- AgK5Br6 [C2/m, no. 12]: r2SCAN+rVV10 formation enthalpy -1.70 eV atom⁻¹
- VNb2Sb [P42/mmc, no. 131]: r²SCAN ρλ along the worst axis 37.9 ×10⁻¹⁶ Ω m²
- Al5Nb2Zr [I4/mmm, no. 139]: r²SCAN plasma frequency ωp 3.85 eV, Fermi-surface rms average of vF 5.02 ×10⁵ m/s, ρ0 × λ 18.2 ×10⁻¹⁶ Ω m², ħω_p,min 2.66 eV, ħω_p (max) 4.32 eV, ρλ along the most favorable axis 15.1 ×10⁻¹⁶ Ω m²
- 2H-silver iron oxide [P63/mmc, no. 194]: HSE largest magnitude of the magnetisation integrated over one Fe-centred atomic sphere 4.05 μB, largest magnitude of the magnetisation integrated over one O-centred atomic sphere 0.28 μB
- Al2Ga3P3S3 [Pmm2, no. 25]: r²SCAN main component Vzz of the EFG tensor at Al -2.13 ×10²¹ V/m², asymmetry parameter of the electric field gradient at Al 0.03, Al quadrupolar coupling constant CQ (absolute value) 7.54 MHz, position of the highest-frequency peak in the aluminum NQR spectrum 2.26 MHz
- IrRh9Mg2 [P4/mmm, no. 123]: r²SCAN reflectance at a wavelength of 450 nm 71 %, reflectance at a wavelength of 550 nm 76 %, reflectance at a wavelength of 633 nm 79 %, reflectance at a wavelength of 650 nm 79 %
- IrAcSbO [P4/nmm, no. 129]: r²SCAN Ac 6d PDOS at EF (states/eV/Ac atom) 0.18, Ac 5f PDOS at EF (states/eV/Ac atom) 0.088, Ir 5d PDOS at EF (states/eV/Ir atom) 0.42, Sb 5s PDOS at EF (states/eV/Sb atom) 0.010, Sb 5p PDOS at EF (states/eV/Sb atom) 0.37, O 2p PDOS at EF (states/eV/O atom) 0.043
- C13H13NOS [Pc, no. 7]: r2SCAN+rVV10 formation enthalpy -0.10 eV atom⁻¹
- Pt6YGe [P4/mmm, no. 123]: r²SCAN reflectance at a wavelength of 450 nm 59 %, reflectance at a wavelength of 550 nm 56 %, reflectance at a wavelength of 633 nm 55 %, reflectance at a wavelength of 650 nm 55 %
- Au8Ni4Ca [I4/mmm, no. 139]: r²SCAN Ca 3d PDOS at EF (states/eV/Ca atom) 0.13, Ni 3d PDOS at EF (states/eV/Ni atom) 1.19, Au 5d PDOS at EF (states/eV/Au atom) 0.12
- Cs2Pb3 [C2/c]: r²SCAN main component Vzz of the EFG tensor at Cs -5.24 ×10²¹ V/m², asymmetry parameter of the electric field gradient at Cs 0.33, Cs quadrupolar coupling constant CQ (absolute value) 0.434 MHz, position of the highest-frequency peak in the cesium NQR spectrum 0.092 MHz
- SnHgTl2Se4 [I-42m, no. 121]: r2SCAN+rVV10 occupied Sn 5s band center relative to the valence band maximum -8.30 eV, 5p orbital population per Sn atom (occupied states) 2.1, 4p orbital population per Se atom (occupied states) 4.6, occupied Se 4p band center relative to the valence band maximum -2.47 eV
- ZrNpSrO6 [P-31c, no. 163]: r²SCAN electron density-of-states effective mass 16 m0, effective density of states in the conduction band at 300 K 1.6e+21 cm^-3, gap to the next-higher conduction band in the same spin channel 0.00 eV, exchange splitting between the conduction band minima of the two spin channels 0.08 eV, hole DOS mass mdh 29 m0, Nv at 300 K 4e+21 cm^-3
- Co3FeV12 [Pmmm, no. 47]: r²SCAN shortest V–V distance 2.30 Å, first-neighbor distance r(V–Co) 2.57 Å, first-neighbor distance r(V–Fe) 2.58 Å
- Pt7Ba3B2 [R-3m, no. 166]: r²SCAN real dielectric function ε1(633 nm) -0.83, imaginary part of the dielectric function at 633 nm 16
- TiTmGe [P4/nmm, no. 129]: r²SCAN Im ε_inter at ħω = 3 eV 12, Im ε_inter at ħω = 5 eV 8.0
- SnInSr2N [P21/m, no. 11]: r2SCAN+rVV10 plasma frequency ωp 0.51 eV, Fermi-surface rms average of vF 2.61 ×10⁵ m/s, ρ0 × λ 592 ×10⁻¹⁶ Ω m², ħω_p,min 0.24 eV, ħω_p (max) 0.78 eV, ρλ along the most favorable axis 308 ×10⁻¹⁶ Ω m²
- Rh2RuSc3 [P4/mmm, no. 123]: r²SCAN absorption cross section per unit volume of a small sphere in water from 400 to 700 nm 19 μm²/μm³, absorption cross section per unit volume of a small sphere in water from 700 to 1350 nm 5.9 μm²/μm³
- Ni8As [I4/mmm, no. 139]: r²SCAN saturation magnetic polarisation Js 0.49 T, DOS spin polarization at EF -55 %
- TiGeTe [P4/nmm, no. 129]: r2SCAN+rVV10 mean atomic volume 20.8 Å³/atom
- C7H7N3O6 [P-1, no. 2]: r2SCAN+rVV10 2p orbital population per C atom (occupied states) 2.4, occupied C 2p band center relative to the valence band maximum -5.68 eV, 1s orbital population per H atom (occupied states) 0.6, occupied H 1s band center relative to the valence band maximum -7.13 eV, 2p orbital population per O atom (occupied states) 4.6, occupied O 2p band center relative to the valence band maximum -3.38 eV
- Pt6SrB2 [P6/mmm, no. 191]: r²SCAN perceptual lightness L* 76, CIELAB a* 0.00, CIE 1976 b* coordinate -2, chroma (C*ab) 2
- C10H8O4 [P-1]: r2SCAN+rVV10 shifted to the HSE06 gap RI at 589 nm (almost normal to the bc plane) 1.51, index of refraction at 589 nm along a principal axis tilted 27° from b 1.96, refractive index n for 589 nm light polarised at 42° to the c axis 2.31
- Ti3CuZn12 [P4/mmm]: r²SCAN average Bader charge of Ti 1.24 e, average Bader charge of Cu -0.21 e, average Bader charge of Zn -0.29 e